DFT results

Task: estimate the r2SCAN meta-GGA result for tungsten substituted on the Cu sublattice at the symmetric (101)[010] tilt grain boundary in θ-CuAl2 (solute concentration per unit boundary area: 4.34 nm⁻²) (remark: a lower structure of the clean boundary exists; the solute changed the boundary's structure).
Answer: minimum W-Al internuclear distance 2.44 Å, minimum W-Cu internuclear distance 2.69 Å, Bader-analysis charge state of the tungsten solute (negative = electrons gained) -4.38 e and change in grain boundary normal expansion with respect to the clean boundary 0.49 Å

Task: estimate the r2SCAN meta-GGA result for substitutional W on the Ni site at the Σ5(310)[001] symmetric tilt grain boundary of CsCl-type NiAl (solute concentration per unit boundary area: 3.86 nm⁻²).
Answer: minimum W-Al internuclear distance 2.70 Å, minimum W-Ni internuclear distance 2.75 Å, minimum W-W internuclear distance 2.86 Å and change in grain boundary normal expansion with respect to the clean boundary 0.22 Å

Q: What does r2SCAN meta-GGA give for L12 Al3Sc Σ5 (210)[001] STGB containing W substituted for Al (solute concentration per unit boundary area: 0.89 nm⁻²)?
A: The minimum W-Al internuclear distance is 2.66 Å, the minimum W-Sc internuclear distance is 2.93 Å and the change in grain boundary normal expansion with respect to the clean boundary is -0.02 Å.